B3LYP gives W2S3Se [P3m1] a calculated widest gap near the Fermi level of 1.896 eV and a calculated gap between filled and empty levels of 1.896 eV.
HSE06 hybrid DFT gives a (101̄0) slab of In₅GaN₆ [P31m] (10.4-Å-thick slab) a calculated smallest direct gap of 1.284 eV.
PBE+D3(BJ) predicts that a nanosheet of VSnS₄ [P2/m] (1L) has a net moment of 0.13 μB/atom.
r2SCAN meta-GGA predicts that a neutral Pb vacancy (next to 5 S and 1 Se) in Pb5S4Se [C2/m] (30-atom cell) has a calculated widest gap near the Fermi level of 1.024 eV and a calculated gap between filled and empty levels of 0.000 eV.
DFT (PBEsol) predicts that the (001) surface of ZnWO4 [P2/c] (10.0 Å film) (remark: doubtful: it includes the strain energy of another functional's geometry) has a surface energy of 1.17 J/m2.
Stillinger-Weber (force field) gives ordered CdSe₀.₁S₀.₁Te₀.₈ [Cm] a volume of 32.3 Å³/atom.
revPBE gives a (010) slab of ordered Si₀.₅Ge₀.₂₅Sn₀.₂₅ [Cm] (7.7-Å-thick slab) a work function of 4.26 eV.
DFT (PBE) predicts that a neutral O vacancy (site 3 of 6) in InGa3O6 [Cm] (30-atom cell) has a calculated widest gap near the Fermi level of 1.591 eV and a calculated gap between filled and empty levels of 1.591 eV. As measured, (In0.25Ga0.75)2O3 (alloy) has a band gap of 4.55 eV (film).